Simulation summary

| Formula | Case | Method | Remark | Result |
|---|---|---|---|---|
| gaseous WO(NMe2) | name: (dimethylamido)oxotungsten | G0W0@ωB97X-D3(BJ)//ωB97X-D3(BJ) | not checked against measurements | binding energy of occupied level 19 (counted from the highest, with levels of like energy grouped) 27.2 eV; binding energy of occupied level 20 (counted from the highest, with levels of like energy grouped) 28.2 eV |
| gaseous In(NEtMe)2 | name: bis(ethylmethylamido)indium | G0W0@ωB97X-D3(BJ)//ωB97X-D3(BJ) | not checked against measurements | binding energy of occupied level 19 (counted from the highest, with levels of like energy grouped) 23.3 eV; binding energy of occupied level 20 (counted from the highest, with levels of like energy grouped) 23.6 eV; binding energy of occupied level 21 (counted from the highest, with levels of like energy grouped) 23.9 eV; binding energy of occupied level 22 (counted from the highest, with levels of like energy grouped) 23.9 eV; binding energy of occupied level 23 (counted from the highest, with levels of like energy grouped) 26.9 eV |
| gaseous PtCl2(cod) | name: dichloro(1,5-cyclooctadiene)platinum | G0W0@ωB97X-D3(BJ)//ωB97X-D3(BJ) | not checked against measurements | binding energy of occupied level 19 (counted from the highest, with levels of like energy grouped) 18.3 eV; binding energy of occupied level 20 (counted from the highest, with levels of like energy grouped) 19.2 eV; binding energy of occupied level 21 (counted from the highest, with levels of like energy grouped) 20.7 eV; binding energy of occupied level 22 (counted from the highest, with levels of like energy grouped) 22.6 eV; binding energy of occupied level 23 (counted from the highest, with levels of like energy grouped) 23.0 eV; binding energy of occupied level 24 (counted from the highest, with levels of like energy grouped) 23.1 eV |
| gaseous CoCp(CO)(NH3) | name: ammine(carbonyl)(cyclopentadienyl)cobalt | G0W0@ωB97X-D3(BJ)//ωB97X-D3(BJ) | not checked against measurements; a ground state's spin is unsure | binding energy of occupied level 19 (counted from the highest, with levels of like energy grouped) 15.0 eV; binding energy of occupied level 20 (counted from the highest, with levels of like energy grouped) 17.0 eV; binding energy of occupied level 21 (counted from the highest, with levels of like energy grouped) 17.4 eV; binding energy of occupied level 22 (counted from the highest, with levels of like energy grouped) 17.6 eV; binding energy of occupied level 23 (counted from the highest, with levels of like energy grouped) 18.2 eV; binding energy of occupied level 24 (counted from the highest, with levels of like energy grouped) 21.8 eV |